DFT results

[HSE06+D3] In3GaSb4 (P-43m): theoretical direct band gap = 0.64 eV, theoretical E_gap with SO coupling = 0.38 eV, mass per unit volume = 5.87 g cm⁻³, energy relative to competing phases = 12 meV per atom
[DFT (r2SCAN)] Zr2FeGa8(113) surface (P4/mmm): surface formation energy = 0.89 J/m^2
[r2SCAN+rVV10] Mg3Hg2Se5 (I-4m2): bulk modulus K = 52 GPa
[r2SCAN, for the best-conducting or the mean polarisation] Th2ZnGa3 (Fmmm), wavelength: 633, thickness: 10 (remark: above a zero of ε1 at 0.66 eV that is too damped to count): lowest plasmon energy for the most conductive or the average polarisation = 14.09 eV
[revTPSS] ZrTiN (Pmmn): mass per unit volume = 5.93 g cm⁻³, DOS at E_F = 0.72 per eV per atom
[DFT (r2SCAN)] schafarzikite-type MgSb2O4: theoretical energy band gap = 2.82 eV
[DFT (r2SCAN)] Er6Cu16Al7 (Fm-3m), (110) surface: surface formation energy = 1.54 J/m^2
[DFT (r2SCAN)] RuRh (P-3m1), single copper impurity atom: solution energy of Cu = 0.46 eV, Cu dissolution enthalpy under solute-saturated conditions = 0.46 eV, misfit volume of Cu = -1.4 Å3, ΔH_sol(saturation) − ΔH_sol(elemental reference) = 0.00 eV
[DFT (r2SCAN)] CaNiGe2 (Cmcm): elastic shear modulus = 43 GPa, Young's modulus (Y) = 110 GPa
[DFT (r2SCAN)] Pd6Ag3Te (P2_1/m): elastic shear modulus = 37 GPa, Young's modulus (Y) = 101 GPa
[derived from HSE06, and from the study of doping limits (r2SCAN, against HSE06's band edges)] LuAl3C3 (P6_3/mmc): separation of the n-type and p-type Fermi-level pinning energies = 1.94 eV
[r2SCAN+rVV10] Y2FeC2 (C2/m): theoretical energy band gap = 0.00 eV
[the study of doping limits (r2SCAN, against HSE06's band edges)] SiTe (R3m): lowest Fermi level attainable by p-type doping, referenced to the VBM = -0.46 eV, n-type Fermi-level limit below E_C = 0.96 eV
[PET-MAD, by classical dynamics at 300 K] Ca3Ni4Ga4 (I-43m), temperature: 1400: coefficient of linear thermal expansion (CLTE) at 300 K from MD simulations using a universal machine-learning potential = 14.3 ×10⁻⁶ K⁻¹
[HSE06 with spin-orbit coupling] PbMg3Ga8Sn4N16 (I-4m2): proportion of Rashba-type spin texture at the CB edge calculated with HSE06 = 0.00 %, valley splitting Δ_v of the valence band edge at the HSE06 level = 0.000 meV, HSE06+SOC band gap indirectness (E_dir − E_g) = 1.05 eV
[DD-RSH-CAM] C2SO4F4 (P2_1/c): theoretical smallest vertical gap relative to the band gap E_g, both from DD-RSH-CAM = 0.03 eV
[DFT (r2SCAN)] Rb3SbS3 (P213): mass per unit volume = 3.25 g cm⁻³, energy relative to competing phases = -90 meV per atom, crystal binding energy relative to isolated atoms = 3.11 eV per atom
[DFT (r2SCAN)] ZnInGaO4 (Cm), elements: metals: formation energy of the most stable exchange antisite pair = 0.18 eV
[r2SCAN+rVV10] AgHg2InS4(001) surface (I-42m): ionization energy = 5.73 eV
[HSEsol] Cs12Pb11AlBr24Cl12 (Cm) (remark: the magnetic order is undecided): magnetic moment per atom = 0.02 μ_B/atom
[r2SCAN+rVV10] Y4Al2O (I4/mmm): bulk modulus K = 72 GPa
[the study of a defect (r2SCAN+rVV10, against HSE06's band edges)] Mg4TeSe2S (P-4m2), Si on Te's site: ΔE_f of the defect at midgap under optimal growth conditions for its formation = 2.27 eV
[DFT (r2SCAN)] corundum-type Mg4Ta2O9(10-12) surface (P-3c1): surface formation energy = 1.27 J/m^2
[DFT (r2SCAN)] Mg56Si7N48Te (F222): volume per atom = 11.5 Å³ per atom
[DFT (r2SCAN)] Zr2SiAsSe2 (P-4m2): E_form = -1.20 eV per atom
[DFT (r2SCAN)] BaAl2GeS6 (P1), neutral S vacancy: ΔM_tot per vacancy = 0.00 Bohr magnetons
[DFT (r2SCAN)] Ti8BN7 (Fm-3m): volume per atom = 9.7 Å³ per atom
[hybrid DFT (HSE06)] La3AlS6 (Cmc2_1): magnetic moment per atom = 0.00 μ_B/atom
[r2SCAN+rVV10, against HSE06's band edges] rock-salt PbSe (Fm-3m), interstitial H: deepest defect level measured from the nearest band edge = 0.10 eV, donor CTL below the CB minimum = 0.10 eV, acceptor level above the VBM = 0.62 eV, formation energy of H_i⁺ at the VBM = 1.35 eV
[DFT (r2SCAN)] alpha′-Ga2S3 (Cc): static k value = 9.1 [measured: Ga2S3 (γ, F-43m): static permittivity 7.5 (298 K, infrared reflectivity)]
[DFT (r2SCAN)] La2NiSi (Amm2): volume per atom = 24.2 Å³ per atom
[hybrid DFT (HSE06)] LiFeGeO4 (Imma): theoretical direct band gap = 3.50 eV, mass per unit volume = 4.67 g cm⁻³, energy relative to competing phases = 23 meV per atom